{"compound": "ScGe₂BiS₅", "space_group": "R3m, No. 160", "method": "HSE03", "calculated smallest direct gap [eV]": 0.531}
{"compound": "magnesium lead tin telluride (MgPbSnTe₃)", "space_group": "P3m1, No. 156", "system": "+3% uniaxial strain along [0001], other dimensions held", "method": "r2SCAN", "energy relative to the unstrained cell [meV/atom]": 5.693, "uniaxial stress, positive in tension [GPa]": 1.813}
{"compound": "Pb₅S₂Se₂Te", "space_group": "C2/m, No. 12", "method": "r2SCAN", "remark": "doubtful: it includes the strain energy of another functional's geometry", "formation energy [eV per atom]": -0.6}
{"compound": "zirconium indium silicide (Zr₆InSi)", "space_group": "P6̄m2, No. 187", "method": "vdW-DF3-opt2", "density of states within about 0.2 eV of the Fermi level [states/eV per atom]": 0.678}